- lead sulfide (space group Cmcm, No. 63): r²SCANh magnetic moment 0.00 μB per atom
- BaGa₂Se₆Sn (space group P1, No. 1): HSEsol magnetic moment 0.00 μB per atom
- wülfingite (zinc hydroxide): DFT-PBE magnetic moment 0.00 μB per atom
- BrEu₂H₃ (space group P3̄m1, No. 164): DFT-r2SCAN (remark: the magnetic order is undecided) magnetic moment 2.33 μB per atom